Simulation summary

Q: What does r²SCAN give for an In atom (neighbours O at 2.10, 2.11, 2.21, 2.25 and 2.35 Å; nearest metal Zn at 3.09 Å; 2.03 Å from the defect) at an O vacancy with one H 3.6 Å away (charge 0; as H on metal; the missing O was bonded to 3 In; the metals nearest to the vacant site are In at 2.0 Å, In at 2.0 Å, In at 2.7 Å, In at 3.4 Å and In at 3.5 Å) in amorphous In-Zn-O with In:Zn = 2:1 (remark: not checked against measurements; a learned potential made the glass; it may ionize in a larger cell; this method's Ga and In couplings were 30 to 70% too small in two measured radicals; the isotropic part lacks core polarization; this form is never the stable one in HSE06)?
A: The A_iso(¹¹⁵In) is 708 MHz, the smallest-magnitude principal value of the ¹¹⁵In hyperfine tensor is 678 MHz, the ¹¹⁵In hyperfine interaction along the principal axis of second-strongest coupling is 682 MHz and the ¹¹⁵In HFCC (largest-magnitude principal component) is 762 MHz.

Task: estimate the HSE06 on r²SCAN geometries result for an In atom (neighbours O at 2.05, 2.06, 2.11, 2.14 and 2.60 Å; nearest metal Ga at 3.09 Å; 2.29 Å from the defect) at an O vacancy with one H 2.9 Å away (charge 0; as H on metal; the missing O was bonded to 2 In, 1 Ga and 1 Zn; the metals nearest to the vacant site are Ga at 1.6 Å, In at 2.2 Å, In at 2.3 Å, Zn at 2.4 Å and Ga at 3.2 Å) in a-InGaZnO (In:Ga:Zn = 3:1:1) (remark: not checked against measurements; a learned potential made the glass; the structure isn't a minimum in HSE06; it may ionize in a larger cell; this method's Ga and In couplings were 30 to 70% too small in two measured radicals; the isotropic part lacks core polarization; this form is never the stable one in HSE06).
Answer: A_iso(¹¹⁵In) 80.3 MHz, smallest-magnitude principal value of the ¹¹⁵In hyperfine tensor 74.0 MHz, ¹¹⁵In hyperfine interaction along the principal axis of second-strongest coupling 75.1 MHz and ¹¹⁵In HFCC (largest-magnitude principal component) 91.8 MHz

Q: What does HSE06 on r²SCAN geometries give for an In atom (neighbours O at 2.11, 2.16, 2.17, 2.17, 2.27 and 2.36 Å; nearest metal In at 3.02 Å; 4.2 Å from the defect) at an O vacancy holding one H (charge 0; as H on metal; the missing O was bonded to 1 In and 2 Ga; nearest metals Ga at 1.7 Å, In at 2.2 Å, Ga at 2.4 Å, Ga at 3.4 Å and Ga at 3.8 Å) in a-InGaZnO (In:Ga:Zn = 2:3:1) (remark: not checked against measurements; a learned potential made the glass; this method's Ga and In couplings were 30 to 70% too small in two measured radicals; the isotropic part lacks core polarization; this form is never the stable one in HSE06)?
A: The A_iso(¹¹⁵In) is 79.6 MHz, the smallest-magnitude principal value of the ¹¹⁵In hyperfine tensor is 76.8 MHz, the ¹¹⁵In hyperfine interaction along the principal axis of second-strongest coupling is 77.1 MHz and the ¹¹⁵In HFCC (largest-magnitude principal component) is 84.9 MHz.

Task: estimate the LAK on r²SCAN geometries result for an In atom (neighbours O at 2.07, 2.14 and 2.14 Å; nearest metal In at 3.11 Å; 2.99 Å from the defect) with the most spin in its sphere at an O vacancy holding one H (charge 0; as H on metal; the missing O was bonded to 2 In and 1 Ga; nearest metals Ga at 1.8 Å, In at 2.3 Å, Zn at 2.9 Å, In at 3.0 Å and Ga at 3.1 Å) in low-density amorphous InGaZnO₄ (4.75 g/cm³) (remark: not checked against measurements; a learned potential made the glass; the isotropic part lacks core polarization; this form is never the stable one in HSE06).
Answer: A_iso(¹¹⁵In) 7345 MHz, smallest-magnitude principal value of the ¹¹⁵In hyperfine tensor 7251 MHz, ¹¹⁵In hyperfine interaction along the principal axis of second-strongest coupling 7263 MHz and ¹¹⁵In HFCC (largest-magnitude principal component) 7522 MHz